With DFT (r2SCAN), we obtain for orthorhombic Ba-Au compound Ba3Au5 in Cmcm, orthorhombic an ωp of 2.46 eV, a Fermi-surface rms average of vF of 4.33 ×10⁵ m/s, a ρλ of 37.9 ×10⁻¹⁶ Ω m², a smallest principal plasma frequency of 2.25 eV, a maximum plasma frequency of 2.80 eV and a resistivity × MFP along the best axis of 31.6 ×10⁻¹⁶ Ω m².

With DFT (r2SCAN), we obtain for tetragonal Mn-Fe-Al compound Mn2Fe5Al in I4/mmm, tetragonal an ωp of 2.94 eV, a Fermi-surface rms average of vF of 3.24 ×10⁵ m/s, a ρλ of 21.3 ×10⁻¹⁶ Ω m², a smallest principal plasma frequency of 2.18 eV, a maximum plasma frequency of 3.26 eV and a resistivity × MFP along the best axis of 17.5 ×10⁻¹⁶ Ω m².

Calculations on La2Co3 in Immm with DFT (r2SCAN) yield an ωp of 2.54 eV, a Fermi-surface rms average of vF of 2.91 ×10⁵ m/s, a ρλ of 24.4 ×10⁻¹⁶ Ω m², a smallest principal plasma frequency of 2.07 eV, a maximum plasma frequency of 2.88 eV and a resistivity × MFP along the best axis of 19.7 ×10⁻¹⁶ Ω m².

Calculations on monoclinic Pu2Tc2Ge2C in C2/m, monoclinic with DFT (r2SCAN) yield an ωp of 1.68 eV, a Fermi-surface rms average of vF of 1.62 ×10⁵ m/s, a ρλ of 30.9 ×10⁻¹⁶ Ω m², a smallest principal plasma frequency of 1.49 eV, a maximum plasma frequency of 1.91 eV and a resistivity × MFP along the best axis of 26.2 ×10⁻¹⁶ Ω m².

With DFT (r2SCAN), we obtain for tetragonal Y-Sc-Rh-Pt compound YScRhPt in P4mm, tetragonal an ωp of 5.61 eV, a Fermi-surface rms average of vF of 6.66 ×10⁵ m/s, a ρλ of 11.2 ×10⁻¹⁶ Ω m², a smallest principal plasma frequency of 5.21 eV, a maximum plasma frequency of 6.35 eV and a resistivity × MFP along the best axis of 9.21 ×10⁻¹⁶ Ω m².

Calculations on tetragonal V-Mn-Al compound V3Mn2Al in P4mm, tetragonal with DFT (r2SCAN) yield an ωp of 3.31 eV, a Fermi-surface rms average of vF of 2.97 ×10⁵ m/s, a ρλ of 14.7 ×10⁻¹⁶ Ω m², a smallest principal plasma frequency of 1.79 eV, a maximum plasma frequency of 3.85 eV and a resistivity × MFP along the best axis of 10.7 ×10⁻¹⁶ Ω m².

With DFT (r2SCAN), we obtain for orthorhombic Cu-Ga compound Cu5Ga3 in Cmcm, orthorhombic an ωp of 6.96 eV, a Fermi-surface rms average of vF of 11.2 ×10⁵ m/s, a ρλ of 11.9 ×10⁻¹⁶ Ω m², a smallest principal plasma frequency of 6.04 eV, a maximum plasma frequency of 7.62 eV and a resistivity × MFP along the best axis of 10.0 ×10⁻¹⁶ Ω m².

Calculations on tetragonal In-Ga compound InGa6 in P4/nbm, tetragonal with DFT (r2SCAN) yield an ωp of 5.94 eV, a Fermi-surface rms average of vF of 8.11 ×10⁵ m/s, a ρλ of 12.3 ×10⁻¹⁶ Ω m², a smallest principal plasma frequency of 5.84 eV, a maximum plasma frequency of 5.98 eV and a resistivity × MFP along the best axis of 12.2 ×10⁻¹⁶ Ω m².